Simulation summary

When FeV$_5$(PO$_4$)$_6$ [#1] is calculated with r2SCAN+U, the net magnetic moment μ is 0.1 μ_B/atom.
When C$_{12}$H$_{22}$Co$_5$O$_{14}$ [#2] is calculated with r2SCAN+rVV10, the net magnetic moment μ is 0.1 μ_B/atom.
When La12Ge6C [R-3] is calculated with r2SCAN meta-GGA, the net magnetic moment μ is 0.0 μ_B/atom.
When VNi$_{15}$Sn$_4$ [#123] is calculated with r2SCAN meta-GGA, the net magnetic moment μ is 0.0 μ_B/atom.